Calculations on KNaTe (P4/nmm) with PET-OMAD-S (machine-learned potential) yield a formation energy of -0.98 eV per atom.
Calculations on HfTiCN (P3m1) with r²SCAN yield a formation energy of -1.29 eV per atom.
Calculations on ordered Sr₂.₅Ca₀.₅NBi (I4/mmm, #139) with PET-OMAD-S (machine-learned potential) yield a formation energy of -0.98 eV per atom.
Calculations on Al1 Pt1 Ti2 (P4/mmm, #123) with GGA-PBE (remark: doubtful: it includes the strain energy of another functional's geometry) yield a formation energy of -0.59 eV per atom.